Computed values

C4 Ge2 Si5 Sn1 (R3); r2SCAN; unit cell dimension a: 5.938 angstrom; c: 16.91 angstrom
Ba1 Eu1 O6 Ti2 (P4/mmm), N_O (site 1 of 2), 8.33% N-doped; PBEsol; unit cell dimension a: 5.629 angstrom; c: 3.886 angstrom; mean distance between the dopant and its 2 nearest neighbours: 1.891 angstrom; relative variation of the volume per atom: 1.355 %
Mo1 Nb1 Si6 W1 (Fmm2); PBEsol; unit cell dimension a: 4.551 angstrom; unit-cell parameter b: 7.931 angstrom; c: 13.65 angstrom
hexagonal Na3P (P63/mmc); r2SCAN; unit cell dimension a: 4.921 angstrom; c: 8.767 angstrom; vs measured: a = 4.99, c = 8.82 Å (DO18)